DFT results

We ran PBEsol on HSE06 geometries on interstitial Mn in diamond cubic Si (space group Fd-3m) (charge +1, spin 2, about C3v symmetry, nucleus: Mn with 10 Si at 2.40 to 2.78 Å, part of the defect and with the most spin) and found that its site spin magnetisation (Voronoi-cell integration) is 3.019 electrons.